Computed values

A neutral tin-on-aluminum antisite in Ag9Al2Sn in #123 (24-atom cell, chemical potentials of the pure elements) was studied in r2SCAN, where its ΔE_f equals 0.39 eV. Within mBEEF, tetragonal AlPt3 in #127 is found to have a DOS near E_F (about ±0.4 eV) of 0.521 states/eV per atom. Within LDA, an indium atom occupying a silver lattice site (site 1 of 3) in Ag9Mg2Sr in #12 (on 1 of 27 sublattice sites) is found to have a DOS near E_F (about ±0.4 eV) of 0.352 states/eV per atom. The (110) surface of ScSeS in P-1 (11.5 Å film) was studied in LDA (remark: doubtful: it includes the strain energy of another functional's geometry), where its surface energy equals 0.90 J/m2. Within rev-vdW-DF2, MoOI3Cl in Cm is found to have a mean nearest-neighbour (NN) separation for chlorine of 2.335 Å and a mean nearest-neighbour (NN) separation for iodine of 2.722 Å. A (110) surface slab of MgScY2 (thickness ~7 Å, Cd replacing the outermost Mg atoms) was studied in PBEsol, where its ⟨d_NN⟩ equals 3.144 Å, its thickness d from the bottommost to the topmost atom equals 4.890 Å and its substituent–host NN distance in the slab equals 3.110 Å. Within LDA+SOC, the (0001) surface plane of GeIrZn2 in #194 (d_slab = 12.3 Å) is found to have an electron work function of 4.16 eV. Within PBEsol, the (010) surface plane of Ba2PdPt in #11 (d_slab = 6.9 Å) is found to have a surface energy of 0.68 J/m2. An indium atom occupying a tin lattice site (4-fold site) in AlCu4La2Sn3 in #21 (on 1 of 9 sublattice sites) was studied in r2SCAN, where its cell parameter a equals 6.213 Å, its lattice parameter b equals 6.207 Å, its unit-cell edge length c equals 10.72 Å, its average of the 4 shortest interatomic distances from the doping site equals 2.606 Å and its atomic volume change ΔΩ/Ω_0 equals 0.093 %. A neutral helium interstitial in copper selenate in #15 (36 atoms per supercell) was studied in TASK, where its total spin moment per cell equals 6.001 μ_B and its maximum spin magnetic moment on a single atom equals 0.673 μ_B. C substituting for Se in zinc-blende ZnSe in F-43m (12.5% C) was studied in DD-r2SCANH (remark: doubtful: the moment doesn't fit the electron count, so bands are partly filled on this k-mesh), where its calculated largest energy gap near the Fermi level equals 2.066 eV, its calculated HOMO-LUMO gap equals 0.000 eV, its total spin moment per cell equals 0.750 μ_B and its maximum spin magnetic moment on a single atom equals 0.287 μ_B. Measurements on undoped ZnSe (zincblende, F-43m) find a band gap of 2.7 eV (298 K). Within TASK, As2Bi4S3 in #164 is found to have a calculated largest energy gap near the Fermi level of 1.285 eV and a calculated HOMO-LUMO gap of 1.285 eV.